Calculated properties

Formula	System	Method	Remark	Result
low-density amorphous structure of InGaZnO4 at 5.24 grams per cubic centimetre	O atom (bonded to 2 Ga and 1 Zn; 3.67 Å from the defect) at interstitial H (charge +1; as a hydroxyl; nearest metals In at 2.6 Å, Zn at 2.6 Å, Ga at 2.7 Å, In at 2.8 Å and Zn at 2.8 Å)	HSE06 on r2SCAN geometries	such values missed their lab check; a learned potential made the glass	electric quadrupole coupling constant C_Q of the O-17 nucleus -2.65 MHz
amorphous SiO2 with 4.1 OH/nm²	MoO2Cl2 adsorbed on a full inhibitor layer of (3-aminopropyl)triethoxysilane (bound by APTES + H* → SiC7H18NO2* + C2H6O; 1.4 per nm²), less one molecule per cell,, supercell area of 1.45 nm²	r2SCAN+rVV10	not checked against measurements; one patch of a glass that a learned potential made; the slab has a lower form	energy of molecular adsorption, with negative values meaning bound -1.23 eV